Calculated properties

* ordered Sn<sub>0.4</sub>Si<sub>0.2</sub>Ge<sub>0.4</sub> [R3m], external pressure of 8 GPa: r²SCAN (remark: without LO-TO splitting) maximum zone-center phonon frequency (no LO-TO splitting) 413 cm^-1
* ScLa [P-3m1]: PET-OMAD-S (machine-learned potential) average volume per atom 28.6 Å^3/atom